Crystal & Case & Method & Remark & Minimum segregation energy over all sites, relative to the most stable bulk Cu site (negative if bound) [eV] \\
\hline
Mn at the Σ = 9 (114)[1$\bar{1}$0] symmetric tilt grain boundary in fcc Cu & 0.92 solute atoms per nm² & RPBE & the same calculation in r2SCAN missed its lab check; a lower structure may exist & -0.19 \\